compound & symmetry & theory & largest spin moment on one atom [μB] \\
\hline
strontium chromium rhenium oxide & Fm$\bar{3}$m & r2SCAN meta-GGA & 2.590 \\